r2SCAN+rVV10 gives Cd6TeSe5 (#25) an energy to give off solid Se of 1.44 eV per Se atom.
r2SCAN+rVV10 predicts that Cd3TeSe2 (#44) has an energy to give off solid Se of 1.43 eV per Se atom.
r2SCAN+rVV10 gives AlGeSe (P63mc) (remark: the crystal is unstable) an energy to give off solid Se of 1.73 eV per Se atom.